[r2SCAN+rVV10] (2×2) phase of fcc-site O on Ir(111) at 1/4 ML coverage, surface O atom (bonded to C of the adsorbate; 1.9 Å above the adsorbate-free surface's top heavy atom) beside reacted CF (split into CO (with O from the slab, on Ir) and F (on Ir)), coverage 0.98 per nm² (remark: other products may be lower): bond length O-C (to the adsorbate) = 1.14 Å
[r2SCAN+rVV10] a free-standing (001) film of 6 cation layers cut from polar orthorhombic (Pca21) HfO2, polar axis c, with 1 × (O replaced by NH) on each face per 26 Å² cell, faces named by its polarization as cut (remark: not checked against measurements; the film left that phase as it relaxed, and what it became depends on the search): mean bond length of O bound to 4 cations (at the polarization's positive face) = 2.22 Å, mean Bader charge of O bound to 4 cations (at the polarization's positive face) = -1.36 e
[r2SCAN+rVV10] wurtzite Al0.75Sc0.25N with Lu on 12.5% of the cation sites, stress-free, one quasi-random Al30Sc12Lu6N48 cell (remark: the same calculation in HSE06 missed its lab check): computed band gap (counting any defect levels) = 3.63 eV
[PBEsol + Landauer transport] P guest atoms at the symmetric (20-21)[1-210] tilt boundary of hcp Ru, substituting for Ru, 1.39 solute atoms per nm² (remark: the same calculation in r2SCAN missed its lab check on pure metals' clean boundaries; may not be converged): specific resistance added to the clean boundary's = 0.067 fΩ m², specific resistance = 0.539 fΩ m², mean electron reflection probability = 44.6 %, Landauer conductance per area = 0.8281 ×10¹⁵ S/m²
[RPBE//rev-vdW-DF2] MoOCl(ads) → MoCl(ads) + O(ads) on Si-terminated Mo5Si3(110) (remark: the saddle has no imaginary mode on a rigid slab; the top lies below the separated reactants or products): activation barrier from the adsorbed reactant = -0.11 eV
[DFT (r2SCAN)] InGaZnO4 in the amorphous state, O atom (bonded to 1 In, 2 Ga and 1 Zn; 3.25 Å from the defect) at an O vacancy holding one H (charge +1; as H on metal; the missing O was bonded to 2 In and 1 Zn; nearest metals In at 2.1 Å, In at 2.1 Å, Zn at 2.3 Å, Ga at 2.9 Å and Zn at 3.1 Å) (remark: such values missed their lab check; a learned potential made the glass; the structure isn't a minimum in HSE06): quadrupole coupling C_Q of ¹⁷O = -2.57 MHz, field-gradient asymmetry η = 0.41
[scalar-relativistic r2SCAN] two-atom system of uncharged Pd and Ta in free space, lowest electronic state found, spin-unrestricted: expectation value of S² (1.5 Å apart) = 3.77, expectation value of S² (1.6 Å apart) = 3.78, expectation value of S² (1.8 Å apart) = 3.79, expectation value of S² (2 Å apart) = 3.79, expectation value of S² (2.2 Å apart) = 3.78
[PBEsol + transition-state theory with r2SCAN vibrations] hafnium monosilicide (Pnma, orthorhombic), stoichiometric crystal (remark: the same calculation in r2SCAN missed its lab check on diffusion in compounds; a lower path may exist): Arrhenius activation energy at 300 °C of the net-transport (not tracer) diffusivity of whole formula units (along c) = 6.17 eV, log10 of the net-transport (not tracer) diffusivity of whole formula units in cm²/s at 100 °C (along c) = -83.0, log10 of the net-transport (not tracer) diffusivity of whole formula units in cm²/s at 300 °C (along c) = -53.9, log10 of the net-transport (not tracer) diffusivity of whole formula units in cm²/s at 400 °C (along c) = -45.9
[r2SCAN+rVV10] methyl-functionalized amorphous SiO2 (model of SiOCH) with 2.8 Si-CH3/nm² and 1.4 OH/nm², reaction O-H* + HfI4 → O-HfI3* + HI, 1.45 nm² cell (remark: one patch of a glass that a learned potential made; the slab may have a lower form): H-I distance at the transition state (a bond that the reaction forms) = 1.78 Å, Hf-O distance at the transition state (a bond that the reaction forms) = 2.01 Å, O-H distance at the transition state (a bond that the reaction breaks) = 1.38 Å, Hf-I distance at the transition state (a bond that the reaction breaks) = 3.22 Å, lower bound on the transition state's imaginary frequency = 588 cm-1, zero-point correction to the transition-state energy (relative to the separated reactants) = -0.16 eV
[ωB97X-D3(BJ)] gaseous Mo(CO)(N2)⁻, quartet, anion of: carbonyl(dinitrogen)molybdenum (remark: a ground state's spin is unsure): Hirshfeld charge on the Mo atom = -0.06 e, Hirshfeld charge on the carbonyl ligand = -0.50 e, Hirshfeld charge on the dinitrogen ligand = -0.44 e, Hirshfeld spin population on the Mo atom = 3.31, Hirshfeld spin population on the carbonyl ligand = 0.13, Hirshfeld spin population on the dinitrogen ligand = -0.44
[r2SCAN+rVV10] single Al adatom at an A-type step on Al(111) with Si in every other edge site (remark: this method missed its lab check on barriers; the adatom is metastable, as it's lower once it enters or rearranges the surface; the added element's arrangement is assumed): hopping barrier on the upper terrace = 0.051 eV, hopping barrier along the step's foot = 0.515 eV, barrier for descending the step by a hop, from its upper edge = 0.361 eV, Ehrlich-Schwoebel barrier by a hop (descent saddle less terrace saddle) = 0.132 eV, barrier for descending the step by exchange, from its upper edge = 0.002 eV, Ehrlich-Schwoebel barrier by exchange (descent saddle less terrace saddle) = -0.227 eV
[DFT (r2SCAN)] Si (Fd-3m), ordered alloy with O on 1 of 16 Si sites, neutral Si15O cell of symmetry Imm2, in shear on (111) along [11-2], other stresses relaxed (remark: the cell distorts with no load, and only one orientation of that was followed): true shear stress (at 21% shear strain) = 6.87 GPa, true shear stress (at 24.5% shear strain) = 7.28 GPa, true shear stress (at 28% shear strain) = 7.48 GPa, true shear stress (at 31.5% shear strain) = 7.56 GPa, true shear stress (at 35% shear strain) = 7.36 GPa
[r2SCAN+rVV10] hydroxylated α-Al2O3(0001) surface with 15.3 bridging OH groups per nm², C atom (in C8H8O2Ru; bonded to O and Ru; one of 2 alike) of the adsorbed product of the step Ru(chd)(CO)3 → Ru(chd)(CO)2* + CO (chd = 1,3-cyclohexadiene), coverage 0.73 per nm² (remark: the product may have lower forms): bond length C-O = 1.16 Å, bond length C-Ru = 1.88 Å, height above the adsorbate-free surface's top heavy atom = 2.6 Å
[HSE06 on r2SCAN+rVV10 geometries] column-ordered Mg-substituted ZnO (50% of cations, whole columns along c) in the layered hexagonal structure with the buckling fixed at zero, stress-free, Zn24Mg24O48 cell (remark: not checked against measurements): energy relative to the wurtzite phase = 32.9 meV per formula unit
[r2SCAN+rVV10] wurtzite AlN with In on 25% of the cation sites, with the dopants confined to every second basal plane, stress-free, Al36In12N48 cell, single domain (remark: this method missed its lab check): piezoelectric constant d33 = 4.6 pm/V, piezoelectric constant d31 = -2.2 pm/V, piezoelectric constant d15 = -4.3 pm/V, piezoelectric constant d33,f of a clamped film (along c) = 3.30 pm/V
[ωB97X-D3(BJ)] gaseous TaF3Cl⁻, singlet, anion of: chlorotrifluorotantalum: Ta-F distance (center to ligand) = 1.911 Å, Ta-Cl distance = 2.386 Å, smallest Cl-Ta-F angle = 90 degrees, largest Cl-Ta-F angle = 180 degrees, smallest F-Ta-F angle = 90 degrees, largest F-Ta-F angle = 180 degrees